Calculated properties

crystal & theory & remark & unrelaxed work of adhesion [J/m^2] & interfacial spacing [angstrom] & contact work function [eV] & change in vacuum level upon adsorption of the 2D material [eV] \\
\hline
Ga(010) contact to InSe monolayer & r2SCAN+rVV10 & - & 0.408 & 2.79 & 4.72 & -0.322 \\
monolayer Bi2Te3 on TaN(110) & r2SCAN+rVV10 & the sheet didn't stay whole & 2.69 & 2.45 & 4.35 & 0.267 \\
Al(111) contact to BiOCl monolayer & r2SCAN+rVV10 & - & 0.266 & 3.38 & 4.12 & 0.270 \\